First-principles data

With r2SCAN on r2SCAN+rVV10 geometries, we obtain for a surface Cu atom (bonded to 9 Cu, and to O of the adsorbate; level with the adsorbate-free surface's top heavy atom; one of 3 alike) beside intact adsorbed OCH3 on bare Cu(111) surface (adsorbed at a surface density of 1.14 × 10¹⁴ per cm²) a Q_Bader of Cu (ground state) of 0.19 e and a net Bader charge of the core-ionized copper atom, core-hole charge included of 0.68 e.